cubic Mn₅Al₃ in Im3̄m, #229 was studied in HSE06 hybrid DFT, where its density of states within about 0.2 eV of the Fermi level equals 0.376 states/eV per atom, its spin polarisation near the Fermi level equals -47.40 %, its shear modulus (Hill average) equals 43.41 GPa, its Young's modulus (Hill average) equals 109.8 GPa, its elastic constant C11 equals 91.20 GPa and its elastic constant C12 equals 71.32 GPa.
Within HSE06+BSE, Rb2CdZrO4 in I-4 is found to have a binding energy of the lowest direct exciton of 0.644 eV and a refractive index at 589 nm with excitons of 1.936.
Within MGGAC, monoclinic ordered Cd₀.₇₅Zn₀.₂₅Se₀.₇₅Te₀.₂₅ in Cm, #8 (uniaxial [100] strain of +1.5%, laterally clamped) is found to have a computed band gap of 1.58 eV.
cubic ordered Mn₃In₀.₅Ga₀.₅C in Fm3̄m, #225 was studied in DFT (PBEsol), where its density of states within about 0.2 eV of the Fermi level equals 0.769 states/eV per atom, its spin polarisation near the Fermi level equals -38.85 % and its largest spin moment on one atom equals 1.276 μB.